Calculated properties

BaMgTiTe4 in I-4 by r²SCAN -> bulk modulus 21 GPa
orthorhombic Ge2ON2 in Cmc21 by r²SCAN -> bulk modulus 85 GPa
rhombohedral Fe2Co2Ge in R-3m by r²SCAN -> bulk modulus 183 GPa
HfVOsAl in F-43m by r²SCAN -> bulk modulus 176 GPa
Ti5Co2Pd13 in P4/m by r²SCAN -> bulk modulus 192 GPa
orthorhombic GdRuO3 in Cmcm by r²SCAN -> bulk modulus 219 GPa
monoclinic AcMnN2 in C2 by r²SCAN -> bulk modulus 121 GPa
tetragonal Ag4TeO5 in I4/m by r²SCAN -> bulk modulus 93 GPa